Computed values

Crystal	System	Theory	Remark	I_IR per cell (E ⊥ surface) [km/mol]
OH-terminated α-cristobalite SiO2(101) with 4.9 single Si-OH groups per nm²	band of the rock of CH3 bonded to N (mixed with the antisymmetric N-C stretch of CH3 bonded to N; the 2nd highest in wavenumber of 3 such; 8 modes per cell) at the reacting site before the step O-Mo(NMe2)3* → O-MoH(NMe2)2* + MeN=CH2 (earlier: Mo(NMe2)4 binds at O-H and loses NMe2 as HNMe2), supercell cross-section 1.6 nm²	PBEsol	not checked against measurements	38